Computed values

## triclinic SbTeSe$_4$ [P-1]
r2SCAN+rVV10 results
magnetic moment: 0.00 μB/atom

## rhombohedral Pb$_3$Na$_2$S$_4$ [R-3m]
r2SCAN+rVV10 results
magnetic moment: 0.00 μB/atom

## rhombohedral YNaSe$_2$ [R-3m]
r²SCAN results
magnetic moment: 0.00 μB/atom

## tetragonal RuCaO$_4$ [I4$_1$/a]
r²SCAN results
magnetic moment: 0.00 μB/atom